Within DFT (r2SCAN), monoclinic Ir2Al3Si (Cm) is found to have an atomic volume of 14.8 Å^3/atom. Within DFT (r2SCAN), tetragonal CaYPt2 (P4/mmm) is found to have a calculated band gap of 0.00 eV. Within DFT-PBE, KAl2S2I3 (P-1) (no spin) is found to have an enthalpy of formation of -1.05 eV per atom. monoclinic ZrO2 (P2_1/c) was studied in diffusion Monte Carlo on cohesion (with LDA's fixed nodes, against r2SCAN+rVV10), where its DMC correction to E_coh equals -0.07 eV per atom. Within DFT-PBE, Mg2Hf5W5Rh6 (P-3m1) is found to have an enthalpy of formation of -0.52 eV per atom. tetragonal Li3PSe4 (I-42m) was studied in HSEsol, where its net spin moment equals 0.00 μB/atom. cubic Ba2BiCrO6 (Fm-3m) was studied in r2SCAN+rVV10, where its enthalpy of formation equals -2.33 eV per atom. Within DFT-PBE, cubic Ru2VGe (Fm-3m) is found to have an atomic volume of 13.7 Å^3/atom. cubic TiNbRu2 (Fm-3m) was studied in DFT-PBE, where its net spin moment equals 0.00 μB/atom. Ni5Zn3Al2 (P4/mmm) was studied in DFT (r2SCAN), where its enthalpy of formation equals -0.42 eV per atom. monoclinic PtBr4 (C2/c) was studied in r2SCAN+rVV10, where its atomic volume equals 27.9 Å^3/atom. Within DFT (r2SCAN), hexagonal VMoP2 (P6_3/mmc) is found to have a calculated band gap of 0.00 eV.